Relaxed structures from a DFT study of these cases:
- tris(acetylacetonato)rhodium adsorbed on a full inhibitor layer of aniline (bound by aniline → C6H6N* + ½ H2; 1.9 per nm²) on bare Ru(0001)
- the reaction Rh(acac)3 → C15H20O6Rh* + H* (by C-H scission; Rh(acac)3 = tris(acetylacetonato)rhodium) at a full inhibitor layer of aniline (bound by aniline → C6H6N* + ½ H2; 1.9 per nm²) on bare Ru(0001)
- the reaction [C6H5N]H* + Rh(acac)3 → [C6H5N]Rh(acac)2* + Hacac (Rh(acac)3 = tris(acetylacetonato)rhodium) at a full inhibitor layer of aniline (bound by aniline → C6H6N* + ½ H2; 1.9 per nm²) on bare Ru(0001)
- the reaction Rh(acac)3 → Rh(acac)2* + acac* (Rh(acac)3 = tris(acetylacetonato)rhodium) at a full inhibitor layer of aniline (bound by aniline → C6H6N* + ½ H2; 1.9 per nm²) on bare Ru(0001)
- tris(acetylacetonato)rhodium adsorbed on a full inhibitor layer of aniline (bound by aniline → C6H6N* + ½ H2; 1.9 per nm²), less one molecule per cell, on bare Ru(0001)
- the reaction Rh(acac)3 → C15H20O6Rh* + H* (by C-H scission; Rh(acac)3 = tris(acetylacetonato)rhodium) at a full inhibitor layer of aniline (bound by aniline → C6H6N* + ½ H2; 1.9 per nm²), less one molecule per cell, on bare Ru(0001)

They can include metastable forms and reference structures, such as a clean host or a free molecule. Learned potentials proposed many of the starting structures, and made any amorphous part.

A slab (C33H39N3O6RhRu100), relaxed in r2SCAN+rVV10 with the first 50 atoms held:
182
Lattice="13.485 0 0 -6.7425 11.6784 0 0 0 30" pbc="T T F"
Ru 0 1.557 6
Ru 2.697 1.557 6
Ru 5.394 1.557 6
Ru 8.091 1.557 6
Ru 10.788 1.557 6
Ru -1.349 3.893 6
Ru 1.348 3.893 6
Ru 4.045 3.893 6
Ru 6.742 3.893 6
Ru 9.439 3.893 6
Ru -2.697 6.229 6
Ru 0 6.229 6
Ru 2.697 6.229 6
Ru 5.394 6.229 6
Ru 8.091 6.229 6
Ru -4.046 8.564 6
Ru -1.349 8.564 6
Ru 1.348 8.564 6
Ru 4.045 8.564 6
Ru 6.742 8.564 6
Ru -5.394 10.9 6
Ru -2.697 10.9 6
Ru 0 10.9 6
Ru 2.697 10.9 6
Ru 5.394 10.9 6
Ru 1.348 0.779 8.126
Ru 4.045 0.779 8.126
Ru 6.742 0.779 8.126
Ru 9.439 0.779 8.126
Ru 12.136 0.779 8.126
Ru 0 3.114 8.126
Ru 2.697 3.114 8.126
Ru 5.394 3.114 8.126
Ru 8.091 3.114 8.126
Ru 10.788 3.114 8.126
Ru -1.349 5.45 8.126
Ru 1.348 5.45 8.126
Ru 4.045 5.45 8.126
Ru 6.742 5.45 8.126
Ru 9.439 5.45 8.126
Ru -2.697 7.786 8.126
Ru 0 7.786 8.126
Ru 2.697 7.786 8.126
Ru 5.394 7.786 8.126
Ru 8.091 7.786 8.126
Ru -4.046 10.121 8.126
Ru -1.349 10.121 8.126
Ru 1.348 10.121 8.126
Ru 4.045 10.121 8.126
Ru 6.742 10.121 8.126
Ru 2.689 1.562 10.238
Ru 8.097 1.552 10.248
Ru -1.35 3.893 10.227
Ru 6.745 3.882 10.247
Ru 5.397 6.228 10.224
Ru -1.344 8.557 10.243
Ru 4.04 8.564 10.245
Ru -2.692 10.901 10.225
Ru 5.401 1.547 10.261
Ru -0.006 1.554 10.255
Ru 10.798 1.555 10.255
Ru 1.346 3.902 10.251
Ru 4.053 3.893 10.25
Ru 9.441 3.898 10.251
Ru -2.705 6.232 10.262
Ru 0.005 6.218 10.269
Ru 2.697 6.232 10.263
Ru 8.084 6.233 10.274
Ru -4.043 8.565 10.264
Ru 1.349 8.565 10.258
Ru 6.746 8.562 10.25
Ru -5.39 10.903 10.255
Ru -0.002 10.908 10.265
Ru 2.698 10.909 10.257
Ru 5.398 10.9 10.259
Ru 12.147 0.721 12.312
Ru 1.342 0.777 12.295
Ru 4.03 0.828 12.31
Ru 9.447 0.757 12.289
Ru 0.035 3.085 12.319
Ru 2.702 3.118 12.268
Ru 5.411 3.112 12.293
Ru 8.115 3.086 12.271
Ru 10.774 3.1 12.342
Ru 4.05 5.438 12.321
Ru 6.78 5.396 12.341
Ru -1.362 5.493 12.339
Ru 9.449 5.455 12.296
Ru -2.678 7.788 12.291
Ru 0.039 7.804 12.284
Ru 2.662 7.833 12.301
Ru 5.392 7.817 12.313
Ru -4.048 10.132 12.315
Ru -1.315 10.086 12.347
Ru 1.39 10.104 12.291
Ru 4.043 10.155 12.296
Ru 6.72 10.157 12.286
Ru 6.779 0.799 12.371
Ru 1.367 5.464 12.363
Ru 8.107 7.789 12.353
C 2.928 0.029 14.407
C 5.423 0.069 14.447
C 4.154 0.774 14.441
C -1.21 2.551 14.432
C -2.467 4.663 14.448
C 0.025 4.717 14.45
C 5.571 4.77 14.418
C 4.309 6.88 14.425
C 6.802 6.936 14.445
C 5.532 7.638 14.445
C -2.568 9.596 14.432
N 6.572 0.803 14.501
C 11.014 3.229 14.494
C 0.035 3.265 14.454
C -1.244 5.414 14.49
N 1.217 5.373 14.504
C 4.308 5.45 14.474
C 6.811 5.488 14.49
N 7.949 7.673 14.494
C -3.83 10.277 14.465
C -1.32 10.296 14.494
H 2.007 0.551 14.68
H 12.292 1.494 14.703
H 5.599 3.708 14.674
H 10.099 5.177 14.733
H 8.727 7.063 14.744
H 3.39 7.391 14.711
H -2.559 8.541 14.707
H 3.162 9.831 14.72
H 7.336 0.219 14.844
H 4.147 1.78 14.846
H 3.422 4.947 14.846
H 1.064 6.346 14.773
H -4.703 9.751 14.835
H 10.157 2.713 14.913
H 0.917 2.793 14.875
H 7.689 4.99 14.892
H -1.242 6.425 14.89
H 5.536 8.639 14.86
H -0.46 9.812 14.943
H 3.047 11.322 15.641
C 3.275 10.26 15.732
H 4.31 10.126 16.045
H 5.769 2.209 16.453
H -2.708 6.881 16.455
H -3.928 8.157 16.591
C 2.319 9.605 16.679
O 1.169 10.157 16.751
H 3.703 8.067 17.108
C -3.282 7.483 17.161
C 2.726 8.456 17.364
O -1.336 8.772 17.41
H 4.412 1.871 17.535
C 5.474 2.113 17.503
H -3.918 6.832 17.76
O -0.946 11.505 17.869
H 5.664 3.056 18.013
C -2.349 8.294 18.017
C 6.277 0.985 18.081
C 2.008 7.753 18.34
H 1.864 5.639 18.431
Rh 0.051 9.854 18.396
H 3.534 6.229 18.452
C 7.471 1.288 18.752
H 7.716 2.338 18.84
C 2.525 6.423 18.81
O 0.93 8.127 18.904
C 8.366 0.389 19.335
O 1.528 10.797 19.346
C -2.692 8.471 19.362
H 10.477 0.476 19.593
H -3.604 7.991 19.69
H 2.496 6.378 19.899
C 9.583 0.911 20.045
H 9.649 1.996 20.007
O -0.897 9.821 20.147
C -1.992 9.203 20.323
H 9.559 0.584 21.086
C -2.531 9.298 21.722
H -3.489 8.795 21.83
H -2.638 10.349 21.995
H -1.811 8.859 22.414

A slab (C33H39N3O6RhRu100), relaxed in r2SCAN+rVV10 with the first 50 atoms held:
182
Lattice="13.485 0 0 -6.7425 11.6784 0 0 0 30" pbc="T T F"
Ru 0 1.557 6
Ru 2.697 1.557 6
Ru 5.394 1.557 6
Ru 8.091 1.557 6
Ru 10.788 1.557 6
Ru -1.349 3.893 6
Ru 1.348 3.893 6
Ru 4.045 3.893 6
Ru 6.742 3.893 6
Ru 9.439 3.893 6
Ru -2.697 6.229 6
Ru 0 6.229 6
Ru 2.697 6.229 6
Ru 5.394 6.229 6
Ru 8.091 6.229 6
Ru -4.046 8.564 6
Ru -1.349 8.564 6
Ru 1.348 8.564 6
Ru 4.045 8.564 6
Ru 6.742 8.564 6
Ru -5.394 10.9 6
Ru -2.697 10.9 6
Ru 0 10.9 6
Ru 2.697 10.9 6
Ru 5.394 10.9 6
Ru 1.348 0.779 8.126
Ru 4.045 0.779 8.126
Ru 6.742 0.779 8.126
Ru 9.439 0.779 8.126
Ru 12.136 0.779 8.126
Ru 0 3.114 8.126
Ru 2.697 3.114 8.126
Ru 5.394 3.114 8.126
Ru 8.091 3.114 8.126
Ru 10.788 3.114 8.126
Ru -1.349 5.45 8.126
Ru 1.348 5.45 8.126
Ru 4.045 5.45 8.126
Ru 6.742 5.45 8.126
Ru 9.439 5.45 8.126
Ru -2.697 7.786 8.126
Ru 0 7.786 8.126
Ru 2.697 7.786 8.126
Ru 5.394 7.786 8.126
Ru 8.091 7.786 8.126
Ru -4.046 10.121 8.126
Ru -1.349 10.121 8.126
Ru 1.348 10.121 8.126
Ru 4.045 10.121 8.126
Ru 6.742 10.121 8.126
Ru 2.689 1.563 10.237
Ru 8.097 1.552 10.249
Ru -1.35 3.893 10.227
Ru 6.745 3.882 10.246
Ru 5.397 6.229 10.225
Ru -1.344 8.557 10.242
Ru 4.04 8.564 10.244
Ru -2.692 10.9 10.224
Ru 5.401 1.547 10.261
Ru -0.006 1.554 10.254
Ru 10.797 1.556 10.256
Ru 1.346 3.902 10.251
Ru 4.053 3.893 10.251
Ru 9.44 3.899 10.251
Ru -2.705 6.232 10.261
Ru 0.005 6.218 10.269
Ru 2.698 6.232 10.263
Ru 8.084 6.233 10.273
Ru -4.043 8.565 10.262
Ru 1.35 8.565 10.258
Ru 6.746 8.562 10.25
Ru -5.39 10.902 10.254
Ru -0.002 10.908 10.265
Ru 2.699 10.91 10.257
Ru 5.398 10.9 10.259
Ru 12.147 0.72 12.314
Ru 1.343 0.776 12.295
Ru 4.029 0.828 12.308
Ru 9.447 0.757 12.291
Ru 0.035 3.084 12.317
Ru 2.701 3.118 12.269
Ru 5.411 3.112 12.293
Ru 8.114 3.086 12.272
Ru 10.773 3.101 12.342
Ru 4.051 5.438 12.319
Ru 6.78 5.398 12.336
Ru -1.36 5.492 12.335
Ru 9.449 5.454 12.296
Ru -2.677 7.788 12.291
Ru 0.039 7.805 12.284
Ru 2.665 7.834 12.301
Ru 5.391 7.818 12.314
Ru -4.048 10.132 12.312
Ru -1.315 10.087 12.347
Ru 1.391 10.105 12.293
Ru 4.043 10.157 12.296
Ru 6.72 10.156 12.287
Ru 6.778 0.799 12.372
Ru 1.366 5.466 12.364
Ru 8.109 7.788 12.35
C 2.925 0.029 14.404
C 5.42 0.069 14.449
C 4.151 0.773 14.438
C -1.207 2.543 14.427
C 5.55 4.784 14.42
C 4.317 6.911 14.426
C 6.809 6.932 14.445
C 5.548 7.65 14.447
C -2.572 9.596 14.435
N 6.569 0.803 14.503
C 11.012 3.213 14.494
C 0.033 3.266 14.453
C -2.478 4.646 14.452
C 0.014 4.718 14.451
C -1.26 5.406 14.489
N 1.202 5.379 14.504
C 4.296 5.48 14.474
C 6.799 5.485 14.488
N 7.962 7.658 14.49
C -3.833 10.277 14.464
C -1.324 10.296 14.496
H 2.004 0.551 14.675
H 12.303 1.486 14.696
H 5.563 3.722 14.677
H 10.085 5.153 14.739
H 8.737 7.039 14.732
H 3.402 7.435 14.708
H -2.564 8.542 14.713
H 7.333 0.22 14.846
H 4.144 1.78 14.84
H 3.403 4.987 14.841
H 1.045 6.352 14.774
H -4.708 9.751 14.828
H 2.904 9.9 14.764
H 10.157 2.69 14.909
H 0.918 2.799 14.873
H 7.671 4.974 14.884
H -1.267 6.418 14.885
H 5.57 8.655 14.852
H -0.463 9.81 14.941
C 3.17 10.172 15.8
H 3.105 11.26 15.854
H 4.194 9.853 15.987
H 5.733 2.25 16.462
H -2.753 6.893 16.452
H -4.012 8.134 16.562
C 2.203 9.558 16.761
O 1.074 10.152 16.829
C -3.357 7.48 17.145
H 3.536 7.981 17.216
O -1.437 8.798 17.433
H 4.32 1.893 17.464
C 5.38 2.143 17.494
C 2.574 8.408 17.465
H 9.499 6.813 17.734
O -1.051 11.535 17.871
H 5.535 3.084 18.019
C -2.463 8.318 18.015
C 6.158 1.016 18.107
Rh -0.082 9.887 18.449
C 1.837 7.748 18.459
H 1.623 5.646 18.649
H 3.313 6.176 18.595
C 7.318 1.321 18.833
H 7.552 2.371 18.939
C 2.322 6.422 18.97
O 0.765 8.16 19.006
C -2.852 8.515 19.345
C 8.196 0.423 19.445
O 1.369 10.832 19.438
H 10.299 0.638 19.686
H -3.771 8.034 19.651
H 2.324 6.426 20.061
C 9.386 0.95 20.197
O -1.092 9.889 20.167
H 9.375 2.034 20.278
C -2.192 9.272 20.316
H 9.408 0.506 21.192
C -2.791 9.405 21.687
H -3.716 8.842 21.789
H -2.984 10.459 21.892
H -2.07 9.061 22.43

A slab (C33H39N3O6RhRu100), relaxed in r2SCAN+rVV10 with the first 50 atoms held:
182
Lattice="13.485 0 0 -6.7425 11.6784 0 0 0 30" pbc="T T F"
Ru 0 1.557 6
Ru 2.697 1.557 6
Ru 5.394 1.557 6
Ru 8.091 1.557 6
Ru 10.788 1.557 6
Ru -1.349 3.893 6
Ru 1.348 3.893 6
Ru 4.045 3.893 6
Ru 6.742 3.893 6
Ru 9.439 3.893 6
Ru -2.697 6.229 6
Ru 0 6.229 6
Ru 2.697 6.229 6
Ru 5.394 6.229 6
Ru 8.091 6.229 6
Ru -4.046 8.564 6
Ru -1.349 8.564 6
Ru 1.348 8.564 6
Ru 4.045 8.564 6
Ru 6.742 8.564 6
Ru -5.394 10.9 6
Ru -2.697 10.9 6
Ru 0 10.9 6
Ru 2.697 10.9 6
Ru 5.394 10.9 6
Ru 1.348 0.779 8.126
Ru 4.045 0.779 8.126
Ru 6.742 0.779 8.126
Ru 9.439 0.779 8.126
Ru 12.136 0.779 8.126
Ru 0 3.114 8.126
Ru 2.697 3.114 8.126
Ru 5.394 3.114 8.126
Ru 8.091 3.114 8.126
Ru 10.788 3.114 8.126
Ru -1.349 5.45 8.126
Ru 1.348 5.45 8.126
Ru 4.045 5.45 8.126
Ru 6.742 5.45 8.126
Ru 9.439 5.45 8.126
Ru -2.697 7.786 8.126
Ru 0 7.786 8.126
Ru 2.697 7.786 8.126
Ru 5.394 7.786 8.126
Ru 8.091 7.786 8.126
Ru -4.046 10.121 8.126
Ru -1.349 10.121 8.126
Ru 1.348 10.121 8.126
Ru 4.045 10.121 8.126
Ru 6.742 10.121 8.126
Ru -0.011 1.55 10.247
Ru 2.658 1.581 10.194
Ru 5.416 1.566 10.213
Ru -1.351 3.893 10.229
Ru 9.438 3.897 10.232
Ru -2.7 6.227 10.249
Ru 5.401 6.223 10.234
Ru -1.345 8.559 10.222
Ru 1.357 8.569 10.25
Ru 6.748 8.559 10.245
Ru -5.399 10.896 10.237
Ru -2.69 10.866 10.217
Ru 8.11 1.551 10.255
Ru 10.785 1.551 10.274
Ru 1.343 3.903 10.253
Ru 4.064 3.897 10.267
Ru 6.735 3.891 10.26
Ru 0.006 6.211 10.269
Ru 2.708 6.219 10.269
Ru 8.08 6.226 10.274
Ru -4.05 8.556 10.251
Ru 4.044 8.581 10.256
Ru 0.003 10.888 10.262
Ru 2.716 10.914 10.267
Ru 5.389 10.897 10.283
Ru 4.016 0.797 12.176
Ru 1.363 0.753 12.315
Ru 6.709 0.816 12.283
Ru 12.163 0.758 12.304
Ru 0.029 3.084 12.342
Ru 2.695 3.111 12.277
Ru 8.135 3.114 12.271
Ru 10.782 3.116 12.32
Ru 4.073 5.435 12.332
Ru 6.785 5.405 12.35
Ru -1.359 5.482 12.336
Ru 1.378 5.477 12.348
Ru 9.453 5.456 12.282
Ru -2.703 7.781 12.285
Ru 0.009 7.812 12.28
Ru 2.688 7.778 12.269
Ru 5.396 7.816 12.308
Ru 8.129 7.784 12.342
Ru -4.037 10.105 12.331
Ru 1.362 10.069 12.343
Ru 6.739 10.148 12.283
Ru 9.4 0.799 12.394
Ru 5.431 3.021 12.355
Ru 4.074 10.148 12.378
Ru -1.371 10.181 12.402
H -1.326 8.551 13.334
N 5.707 1.61 14.031
C 4.558 0.771 14.233
C 3.253 1.357 14.264
C 2.025 0.573 14.379
C -1.016 2.588 14.426
C 11.177 3.217 14.438
C -2.395 4.642 14.445
C 0.074 4.824 14.45
C 6.882 7.035 14.442
C 4.395 7.105 14.392
C 5.649 7.795 14.425
C 1.368 9.529 14.43
C 2.389 10.526 14.42
C -4.539 10.808 14.444
C -2.008 10.986 14.375
H 7.711 0.431 14.492
H 3.208 2.441 14.46
C 0.173 3.376 14.467
C 5.539 4.94 14.522
C -1.224 5.455 14.497
N 1.233 5.533 14.494
C 6.812 5.59 14.518
C 4.317 5.673 14.491
N 8.058 7.72 14.483
C -3.256 10.214 14.474
C 8.775 0.252 14.615
O 3.678 10.164 14.6
H 12.515 1.544 14.744
H 10.136 5.09 14.723
H 1.021 6.506 14.72
H 8.817 7.085 14.733
H 3.524 7.684 14.685
H 1.716 8.542 14.728
H 10.356 2.657 14.834
H 5.498 3.902 14.828
H 5.692 8.813 14.794
H -5.371 10.196 14.778
H 6.226 1.828 14.881
H 1.09 2.98 14.883
H 7.673 5.068 14.923
H 3.401 5.235 14.874
H -1.286 6.47 14.874
H -3.189 9.2 14.857
H 0.424 9.788 14.89
H 1.213 0.981 14.975
H -1.204 10.685 15.053
H 8.141 2.787 15.157
C 9.304 1.037 15.664
C 8.543 2.284 16.046
O 10.313 0.768 16.391
O 6.044 10.976 16.464
H 9.177 2.97 16.606
H 7.708 1.993 16.693
Rh 4.092 10.508 16.663
H 1.509 0.257 16.988
H 5.235 6.139 17.043
O 2.164 10.115 17.015
O 4.412 8.593 17.123
C 6.889 10.283 17.122
H -4.444 10.363 17.249
C 5.566 8.187 17.489
H -0.371 10.606 17.473
C -5.314 10.975 17.489
C 6.721 8.964 17.568
H 0.008 8.917 17.764
C 5.609 6.738 17.875
H 7.595 8.494 18
H 6.615 6.414 18.133
C 0.149 9.927 18.155
C 1.619 10.247 18.154
O 4.487 10.954 18.568
H -5.325 11.142 18.57
H 4.94 6.566 18.721
H -0.288 10 19.148
C 2.246 10.655 19.335
C 3.602 10.971 19.479
H 1.629 10.726 20.219
H 11.208 0.745 20.773
C 4.127 11.387 20.825
H 4.997 10.777 21.073
H 3.377 11.292 21.605

A slab (C33H39N3O6RhRu100), relaxed in r2SCAN+rVV10 with the first 50 atoms held:
182
Lattice="13.485 0 0 -6.7425 11.6784 0 0 0 30" pbc="T T F"
Ru 0 1.557 6
Ru 2.697 1.557 6
Ru 5.394 1.557 6
Ru 8.091 1.557 6
Ru 10.788 1.557 6
Ru -1.349 3.893 6
Ru 1.348 3.893 6
Ru 4.045 3.893 6
Ru 6.742 3.893 6
Ru 9.439 3.893 6
Ru -2.697 6.229 6
Ru 0 6.229 6
Ru 2.697 6.229 6
Ru 5.394 6.229 6
Ru 8.091 6.229 6
Ru -4.046 8.564 6
Ru -1.349 8.564 6
Ru 1.348 8.564 6
Ru 4.045 8.564 6
Ru 6.742 8.564 6
Ru -5.394 10.9 6
Ru -2.697 10.9 6
Ru 0 10.9 6
Ru 2.697 10.9 6
Ru 5.394 10.9 6
Ru 1.348 0.779 8.126
Ru 4.045 0.779 8.126
Ru 6.742 0.779 8.126
Ru 9.439 0.779 8.126
Ru 12.136 0.779 8.126
Ru 0 3.114 8.126
Ru 2.697 3.114 8.126
Ru 5.394 3.114 8.126
Ru 8.091 3.114 8.126
Ru 10.788 3.114 8.126
Ru -1.349 5.45 8.126
Ru 1.348 5.45 8.126
Ru 4.045 5.45 8.126
Ru 6.742 5.45 8.126
Ru 9.439 5.45 8.126
Ru -2.697 7.786 8.126
Ru 0 7.786 8.126
Ru 2.697 7.786 8.126
Ru 5.394 7.786 8.126
Ru 8.091 7.786 8.126
Ru -4.046 10.121 8.126
Ru -1.349 10.121 8.126
Ru 1.348 10.121 8.126
Ru 4.045 10.121 8.126
Ru 6.742 10.121 8.126
Ru -0.012 1.55 10.245
Ru 2.658 1.581 10.194
Ru 5.416 1.567 10.213
Ru -1.351 3.893 10.229
Ru 9.438 3.897 10.232
Ru -2.7 6.227 10.249
Ru 5.401 6.224 10.234
Ru -1.345 8.559 10.221
Ru 6.748 8.559 10.246
Ru -5.399 10.896 10.237
Ru -2.69 10.866 10.217
Ru 8.11 1.551 10.256
Ru 10.784 1.551 10.274
Ru 1.343 3.903 10.253
Ru 4.064 3.897 10.266
Ru 6.736 3.892 10.259
Ru 0.006 6.211 10.269
Ru 2.707 6.22 10.269
Ru 8.08 6.226 10.274
Ru -4.051 8.557 10.25
Ru 1.356 8.568 10.25
Ru 4.044 8.581 10.256
Ru 0.004 10.889 10.261
Ru 2.716 10.915 10.267
Ru 5.388 10.897 10.283
Ru 4.016 0.797 12.175
Ru 1.361 0.754 12.314
Ru 6.708 0.816 12.284
Ru 12.162 0.759 12.305
Ru 0.028 3.086 12.339
Ru 2.695 3.11 12.277
Ru 8.135 3.114 12.271
Ru 10.781 3.117 12.317
Ru 4.073 5.435 12.329
Ru 6.785 5.405 12.349
Ru -1.36 5.482 12.336
Ru 1.377 5.476 12.348
Ru 9.454 5.458 12.283
Ru -2.704 7.782 12.285
Ru 0.009 7.812 12.281
Ru 2.689 7.778 12.27
Ru 5.395 7.816 12.308
Ru 8.127 7.786 12.342
Ru -4.037 10.106 12.33
Ru 1.362 10.07 12.344
Ru 6.739 10.149 12.283
Ru 9.399 0.799 12.395
Ru 5.431 3.023 12.354
Ru 4.074 10.147 12.378
Ru -1.371 10.182 12.401
H -1.328 8.552 13.334
N 5.707 1.613 14.029
C 4.557 0.776 14.234
C 3.252 1.361 14.265
C 2.026 0.575 14.377
C -1.029 2.595 14.422
C 11.168 3.231 14.437
C -2.395 4.656 14.446
C 0.075 4.825 14.45
C 6.878 7.04 14.444
C 4.391 7.102 14.391
C 5.643 7.796 14.427
C 1.36 9.529 14.433
C 2.382 10.523 14.423
C -4.538 10.81 14.444
C -2.009 10.99 14.374
H 7.712 0.435 14.502
H 3.206 2.445 14.457
C 0.165 3.376 14.464
C 5.541 4.941 14.522
C -1.221 5.463 14.497
N 1.237 5.528 14.494
C 6.812 5.595 14.518
C 4.317 5.67 14.489
N 8.051 7.729 14.485
C -3.255 10.218 14.477
C 8.776 0.25 14.619
O 3.669 10.155 14.601
H 12.498 1.55 14.739
H 10.137 5.111 14.72
H 1.03 6.501 14.722
H 8.812 7.096 14.736
H 3.518 7.679 14.682
H 1.705 8.541 14.73
H 10.341 2.675 14.827
H 5.502 3.903 14.829
H 5.682 8.815 14.792
H -5.37 10.198 14.775
H 6.225 1.839 14.876
H 1.078 2.974 14.883
H 7.676 5.075 14.922
H 3.401 5.228 14.867
H -1.276 6.481 14.867
H -3.187 9.204 14.859
H 0.412 9.792 14.883
H 1.209 0.982 14.969
H -1.201 10.688 15.047
H 8.149 2.788 15.188
C 9.317 1.031 15.666
C 8.558 2.273 16.066
O 10.332 0.757 16.383
O 6.045 10.911 16.458
H 9.195 2.951 16.633
H 7.727 1.971 16.715
Rh 4.082 10.491 16.664
H 1.563 0.111 16.929
H 5.24 6.094 17.014
O 2.146 10.135 17.029
O 4.359 8.569 17.128
C 6.873 10.201 17.122
H -4.464 10.204 17.31
C 5.502 8.14 17.502
H -0.375 10.53 17.537
C -5.314 10.865 17.483
C 6.674 8.89 17.577
H 0.03 8.85 17.844
C 5.511 6.69 17.888
H 7.536 8.404 18.014
C 0.165 9.868 18.217
C 1.628 10.212 18.187
H 6.484 6.37 18.254
H 4.748 6.509 18.649
O 4.496 10.939 18.563
H -5.349 11.1 18.551
H -0.26 9.948 19.215
C 2.28 10.576 19.369
C 3.63 10.916 19.493
H 1.684 10.601 20.27
H 11.247 0.675 20.792
C 4.175 11.313 20.836
H 5.054 10.707 21.062
H 3.439 11.202 21.627

A slab (C33H39N3O6RhRu100), relaxed in r2SCAN+rVV10 with the first 50 atoms held:
182
Lattice="13.485 0 0 -6.7425 11.6784 0 0 0 30" pbc="T T F"
Ru 0 1.557 6
Ru 2.697 1.557 6
Ru 5.394 1.557 6
Ru 8.091 1.557 6
Ru 10.788 1.557 6
Ru -1.349 3.893 6
Ru 1.348 3.893 6
Ru 4.045 3.893 6
Ru 6.742 3.893 6
Ru 9.439 3.893 6
Ru -2.697 6.229 6
Ru 0 6.229 6
Ru 2.697 6.229 6
Ru 5.394 6.229 6
Ru 8.091 6.229 6
Ru -4.046 8.564 6
Ru -1.349 8.564 6
Ru 1.348 8.564 6
Ru 4.045 8.564 6
Ru 6.742 8.564 6
Ru -5.394 10.9 6
Ru -2.697 10.9 6
Ru 0 10.9 6
Ru 2.697 10.9 6
Ru 5.394 10.9 6
Ru 1.348 0.779 8.126
Ru 4.045 0.779 8.126
Ru 6.742 0.779 8.126
Ru 9.439 0.779 8.126
Ru 12.136 0.779 8.126
Ru 0 3.114 8.126
Ru 2.697 3.114 8.126
Ru 5.394 3.114 8.126
Ru 8.091 3.114 8.126
Ru 10.788 3.114 8.126
Ru -1.349 5.45 8.126
Ru 1.348 5.45 8.126
Ru 4.045 5.45 8.126
Ru 6.742 5.45 8.126
Ru 9.439 5.45 8.126
Ru -2.697 7.786 8.126
Ru 0 7.786 8.126
Ru 2.697 7.786 8.126
Ru 5.394 7.786 8.126
Ru 8.091 7.786 8.126
Ru -4.046 10.121 8.126
Ru -1.349 10.121 8.126
Ru 1.348 10.121 8.126
Ru 4.045 10.121 8.126
Ru 6.742 10.121 8.126
Ru -0.006 1.543 10.239
Ru 2.656 1.583 10.194
Ru 5.42 1.57 10.199
Ru -1.351 3.902 10.224
Ru 9.445 3.895 10.247
Ru 5.397 6.224 10.219
Ru -4.041 8.552 10.248
Ru -1.344 8.565 10.237
Ru 6.753 8.564 10.239
Ru -5.396 10.898 10.238
Ru -2.684 10.867 10.209
Ru 8.107 1.533 10.274
Ru 10.791 1.547 10.251
Ru 1.341 3.914 10.254
Ru 4.063 3.898 10.257
Ru 6.733 3.868 10.262
Ru -2.692 6.227 10.253
Ru 0.004 6.222 10.289
Ru 2.7 6.231 10.278
Ru 8.09 6.226 10.254
Ru 1.357 8.566 10.283
Ru 4.039 8.58 10.259
Ru -0.001 10.91 10.284
Ru 2.708 10.909 10.281
Ru 5.382 10.89 10.284
Ru 4.021 0.793 12.161
Ru 1.371 0.742 12.317
Ru 12.142 0.754 12.297
Ru 0.033 3.075 12.293
Ru 2.69 3.111 12.27
Ru 8.131 3.089 12.298
Ru 10.787 3.108 12.321
Ru 4.077 5.425 12.32
Ru 6.785 5.402 12.279
Ru 9.461 5.457 12.275
Ru -2.686 7.792 12.27
Ru -0.003 7.832 12.316
Ru 2.718 7.793 12.296
Ru 5.414 7.79 12.285
Ru 8.141 7.765 12.329
Ru -4.047 10.091 12.322
Ru 1.344 10.147 12.333
Ru 6.747 10.137 12.276
Ru -1.392 10.189 12.344
Ru 9.426 0.786 12.361
Ru 5.405 3.028 12.359
Ru -1.356 5.487 12.361
Ru 1.379 5.452 12.364
Ru 4.053 10.138 12.417
Ru 6.771 0.81 12.464
N 5.605 1.64 14.013
C 4.504 0.745 14.219
C 3.179 1.271 14.284
C -1.203 2.513 14.344
H 1.148 7.959 14.322
C -1.979 10.975 14.344
C 2.007 0.418 14.403
C 0.05 3.207 14.407
C 0.062 4.655 14.435
C 6.853 5.448 14.406
C 6.955 6.88 14.387
C 4.463 7.014 14.356
C 5.742 7.656 14.378
H -0.579 8.511 14.373
H 3.081 2.343 14.503
C 11.04 3.207 14.462
C -2.423 4.633 14.484
C 5.563 4.83 14.461
N 1.29 5.243 14.474
C -1.197 5.371 14.517
C 4.359 5.588 14.473
N 8.13 7.567 14.461
O 3.827 9.833 14.534
C -3.163 10.134 14.46
O 1.256 10.497 14.469
C -4.48 10.658 14.455
H 12.274 1.451 14.583
H 6.1 10.941 14.593
Rh 8.279 0.848 14.687
H 7.707 4.863 14.711
H 8.893 6.926 14.681
H 3.601 7.603 14.667
H 0.916 2.73 14.845
H 10.18 2.673 14.831
H 5.52 3.802 14.791
H 10.147 5.14 14.79
H 5.857 8.646 14.778
H -3.035 9.125 14.844
H -5.259 9.998 14.818
H 6.103 1.891 14.868
H 3.451 5.162 14.885
H 1.271 6.158 14.915
H -1.201 6.371 14.93
H 1.188 0.778 15.024
C 0.361 8.39 14.967
H -1.144 10.721 14.989
O 8.082 2.826 15.331
C 0.775 9.743 15.403
C 4.496 9.95 15.616
C 5.698 10.859 15.614
H 0.176 7.729 15.809
H 12.119 0.177 15.916
O 9.739 0.524 16.182
H 6.477 10.52 16.298
O 2.506 7.723 16.409
O 6.951 0.755 16.49
C 8.38 3.151 16.543
C 0.498 10.105 16.722
H 6.648 4.389 16.837
H 8.151 5.297 16.76
C 4.247 9.294 16.826
C 7.7 4.369 17.12
C 9.885 1.261 17.197
C 3.286 8.309 17.18
C 0.204 11.391 17.198
C 9.262 2.499 17.4
H 0.308 9.276 17.39
H 4.919 9.583 17.625
H 11.795 0.635 17.958
H 7.779 4.36 18.205
C 10.762 0.727 18.3
H 9.423 2.967 18.361
H 3.684 11.4 18.56
C -0.233 11.559 18.629
H 5.494 0.282 18.653
C 3.209 7.957 18.656
H 2.877 6.926 18.769
H 7.157 0.621 19.104
H 2.459 8.604 19.125
H 10.742 1.369 19.179
H 4.152 8.108 19.182
H -0.199 10.628 19.192
